Formula & Theory & Remark & Result \\
\hline
dissociative electron capture by gaseous WF(OH) to give W(OH)⁻ and atomic fluorine & ωB97M-V//ωB97X-D3(BJ) & not checked against measurements; a ground state's spin is unsure & 0 K thermochemical limit for the reaction 5.57 eV \\
*CH3C(C)CCH3 → *CH3C(C)CCH2 + *H over Ru(0001) & RPBE//rev-vdW-DF2 & not checked against measurements & reaction energy with each species adsorbed separately -0.22 eV \\